formula	symmetry	method	formation energy [eV per atom]
HfAgZn6	P4/mmm	PET-MAD-S 1.6 (machine-learned potential)	-0.1